Calculated properties

At the r²SCAN+rVV10 level, C14H22Cl4N4 in P-1 shows an energy above hull of 185 meV/atom, a cohesive energy of 4.42 eV/atom and a density of 1.46 g/cm³.

At the r2SCAN meta-GGA level, BaN2V in Cmce shows a distance to the next valence band of 0.24 eV.

According to r2SCAN meta-GGA, Ta2VRh5 in Pbam has a states at the Fermi level of 0.47 per eV per atom.

At the r²SCAN+U+rVV10 level, Br6Cs2FePb in Immm shows a calculated least direct gap of 2.81 eV and a calculated band gap with spin-orbit coupling of 2.47 eV.